Computed values

r2SCAN+rVV10 predicts that a free-standing (110) film of 10 cation layers cut from zinc blende (F-43m) ZnO (indexed on a 4.5 × 4.5 × 4.5 Å cell, 2×2 cell, with 6 H2O taken up on each face per 58 Å² cell) (remark: not checked against measurements) has a cation layer 1–2 spacing change vs. bulk (layer 1 at surface, avg. of both sides) of 15.8 %, a cation layer 2–3 spacing change vs. bulk (layer 1 at surface, avg. of both sides) of -5.8 %, a cation layer 3–4 spacing change vs. bulk (layer 1 at surface, avg. of both sides) of 2.7 %, a cation layer 4–5 spacing change vs. bulk (layer 1 at surface, avg. of both sides) of -1.7 % and a cation layer 5–6 spacing change vs. bulk (layer 1 at surface, avg. of both sides) of 1.3 %.
r²SCAN gives Li migration by the interstitial mechanism in Ta in Im-3m a Bader charge on Li in the most stable configuration of 0.75 e, a Li magnetic moment in the lowest-energy configuration of 0 μ_B, a relaxation volume Ω_rel of the lowest-energy state of 13.6 Å^3 and a nearest lithium-tantalum separation in the lowest-energy state of 2.12 angstrom.
r²SCAN predicts that an In atom (bonded to 5 O; 3.05 Å from the defect) at an O vacancy holding two H (charge 0; as two H on metals; the missing O was bonded to 2 In and 2 Zn; nearest metals Zn at 1.9 Å, In at 2.2 Å, In at 2.5 Å, Zn at 2.7 Å and Zn at 3.6 Å) in In-Zn-O in the amorphous phase (In:Zn at. ratio 1:5) (remark: not checked against measurements; a learned potential made the glass; with the core hole its sign may differ) has an initial-state In 1s binding energy relative to the average for indium in the defect-free film of 0.37 eV and a change in the atom's initial-state In 1s binding energy on introducing the defect of 0.11 eV.
r2SCAN+rVV10//rev-vdW-DF2 gives Mo(CH2CHCHCH2)3 adsorbed on Mo(110) already carrying 9.1 O adatoms per square nanometre (1.75 nm² cell) (remark: the same calculation in rev-vdW-DF2 missed its lab check on clean surfaces; an adsorbed state may be short-lived) an adsorption energy penalty vs. the clean surface (positive = weaker binding) of 4.27 eV.